Calculated properties

β-Ga2O3 (C2/m), lithium–iron defect pair (Li_Ga–Fe_Ga), charge +1, spin 3, on the Ga site with 4 O at a mean 1.84 Å and the Ga site with 6 O at a mean 2.00 Å, about C1 symmetry, nucleus: Ga with 4 O at 1.82 to 1.90 Å, 5.42 Å from the atom with the most spin by r2SCAN on HSE06 geometries (remark: the isotropic part lacks core polarization; in a test radical the isotropic part was over 25% off the all-electron value) -> gallium-69 contact hyperfine constant -13.7 MHz, ⁶⁹Ga anisotropic hyperfine parameter b (A∥ = a + 2b) 0.22 MHz
GaN, fluorine–magnesium defect pair (F_i–Mg_Ga), charge -1, spin 1/2, about Cs symmetry, nucleus: Ga with 4 N at 1.95 to 1.96 Å, 2.7 Å from the atom with the most spin by DD-PBE0 on HSE06 geometries (remark: the isotropic part lacks core polarization) -> gallium-69 contact hyperfine constant -22.1 MHz, ⁶⁹Ga anisotropic hyperfine parameter b (A∥ = a + 2b) 0.72 MHz
GaP, gallium antisite on the phosphorus site, charge +1, spin 3/2, about Td symmetry, nucleus: Ga with 3 P at 2.34 Å and 1 Ga at 2.54 Å, 2.54 Å from the atom with the most spin, mean of 4 alike by PBEsol on HSE06 geometries (remark: the ground state is unsure; the isotropic part lacks core polarization) -> gallium-69 contact hyperfine constant 69.7 MHz, ⁶⁹Ga anisotropic hyperfine parameter b (A∥ = a + 2b) 19.6 MHz
AsGa, vacancy–selenium defect pair (Va_Ga–Se_As), charge -1, spin 1/2, about Cs symmetry, nucleus: Ga with 4 As at 2.46 to 2.50 Å, 2.47 Å from the atom with the most spin, mean of 2 alike by PBEsol on HSE06 geometries (remark: probably depends on the cell's size; the isotropic part lacks core polarization) -> gallium-69 contact hyperfine constant 33.8 MHz, ⁶⁹Ga anisotropic hyperfine parameter b (A∥ = a + 2b) 8.04 MHz